formula	system	functional	remark	ΔBE(Zr 3d5/2) vs. the substrate peak [eV]
hydroxylated monoclinic ZrO2(-111), with 4.5 bridging OH per nm²	surface Zr atom (bonded to 6 O, and to N of the adsorbate; 1.5 Å below the adsorbate-free surface's top heavy atom) beside the adsorbed product of the step O-Hf(NMe2)3* + H2O → O-Hf(NMe2)2(OH)* + HNMe2 (earlier: Hf(NMe2)4 binds at O-H and loses NMe2 as HNMe2), coverage 0.75 per nm²	PBEsol ΔSCF on r2SCAN+rVV10 geometries	its lab check passed, but had no case like this; the product may have lower forms; less sure for a transition metal in a compound	-0.08